DFT results

At the r2SCAN+rVV10 level, orthorhombic C₉H₈S₃ in P2₁2₁2₁, No. 19 shows a mean Bader atomic volume of carbon of 10.3 Å3, a mean Bader atomic volume of hydrogen of 6.3 Å3 and a mean Bader atomic volume of sulfur of 26.7 Å3.